Simulation summary

With r2SCAN+rVV10, we obtain for P63/mmc Co(0001) on P3121 B2O3(01-11) a shortest distance across of 1.99 Å and an interface dipole of 0.471 eV.